Formula	Space group	Case	Method	Remark	Result
Mg₃RuO₆	R3̄	-	Meep, on r2SCAN	-	wire-grid PER at 248 nm 5.1 dB; TM transmittance of the wire-grid polarizer at 248 nm 76 %
Nd2Ru3Pd	R-3m	-	Meep, on r2SCAN	-	wire-grid PER at 248 nm 26.7 dB; TM transmittance of the wire-grid polarizer at 248 nm 50 %
Cs₂PtC₂	P3̄m1	-	Meep, on r2SCAN with the gap of HSE06	-	wire-grid PER at 248 nm 10.3 dB; TM transmittance of the wire-grid polarizer at 248 nm 48 %
MnP-type palladium monogermanide	-	gap: HSE06, wavelength: 248, period: 100, width: 30, height: 150	Meep, on PBEsol	-	wire-grid PER at 248 nm 29.4 dB; TM transmittance of the wire-grid polarizer at 248 nm 47 %
AuGe	P6₃/mmc	-	Meep, on r2SCAN	-	wire-grid PER at 248 nm 16.3 dB; TM transmittance of the wire-grid polarizer at 248 nm 41 %
MgZr4N5	C2/m	-	Meep, on r2SCAN	-	wire-grid PER at 248 nm 20.5 dB; TM transmittance of the wire-grid polarizer at 248 nm 53 %
Ca₃Bi₄	Cmcm	-	Meep, on r2SCAN	-	wire-grid PER at 248 nm 22.6 dB; TM transmittance of the wire-grid polarizer at 248 nm 46 %
gallium orthovanadate	C2/m	-	Meep, on r2SCAN+U with the gap of HSE06	-	wire-grid PER at 248 nm 11.4 dB; TM transmittance of the wire-grid polarizer at 248 nm 65 %
O3-sodium chromium oxide	R3̄m	-	Meep, on r2SCAN+U with the gap of HSE06	-	wire-grid PER at 248 nm 0.6 dB; TM transmittance of the wire-grid polarizer at 248 nm 98 %
galena (lead monosulfide)	Fm3̄m	-	Meep, on r2SCAN with the gap of HSE06	-	wire-grid PER at 248 nm 25.3 dB; TM transmittance of the wire-grid polarizer at 248 nm 53 %
Pd₂Au	Immm	-	Meep, on r2SCAN	-	wire-grid PER at 248 nm 17.5 dB; TM transmittance of the wire-grid polarizer at 248 nm 41 %
Mg2Zn17	R-3m	-	Meep, on r2SCAN	-	wire-grid PER at 248 nm 16.2 dB; TM transmittance of the wire-grid polarizer at 248 nm 55 %
AgCuHgSiS₄	Pc	-	Meep, on r2SCAN+rVV10 with the gap of HSE06	-	wire-grid PER at 248 nm 35.6 dB; TM transmittance of the wire-grid polarizer at 248 nm 39 %
layered perovskite distrontium iridium tetroxide	-	-	Meep, on r2SCAN	-	wire-grid PER at 248 nm 13.3 dB; TM transmittance of the wire-grid polarizer at 248 nm 61 %
NaSrZn₃Si	Fmmm	-	Meep, on r2SCAN	-	wire-grid PER at 248 nm 15.4 dB; TM transmittance of the wire-grid polarizer at 248 nm 40 %
CdI2-type silicon(IV) sulfide	P3̄m1	gap: HSE06, wavelength: 248, period: 100, width: 30, height: 150	an index that was given by hand	with an index that was given by hand	wire-grid PER at 248 nm 22.4 dB; TM transmittance of the wire-grid polarizer at 248 nm 29 %; film n at 248 nm 3.54; film k at 248 nm 0.78